DFT results

crystal  space group  functional  distance to the next valence band [eV]
Rb2AsP2  Fmmm  r2SCAN+rVV10  0.92
Rb2SeS3  C2/c  r2SCAN+rVV10  0.06
Sr2InNbO6  C2/m  r²SCAN  0.00
HfZnF6  R-3  r²SCAN  0.00
Bi2CaF8  C2/m  r²SCAN  0.24
BiGaSe3O9  P212121  r²SCAN  0.00
BaMg2N2  I4/mmm  r²SCAN  0.54
K2CdBe2S4  C2/m  r²SCAN  0.79
potassium chlorate  Pnma  r²SCAN  0.00
NpScSrO6  P-31c  r²SCAN  0.00
C12H13F3N2O5  P1  r2SCAN+rVV10  1.14
strontium nitride iodide  R-3m  r2SCAN+rVV10  0.00
Ga4Ba5Se10  Fmm2  r2SCAN+rVV10  0.05
silver bismuth sulfide  C2/c  r²SCAN  0.00
Sr3Te2O9  P63/mmc  r²SCAN  0.00
cesium hexachloroselenate  Fm-3m  r2SCAN+rVV10  0.32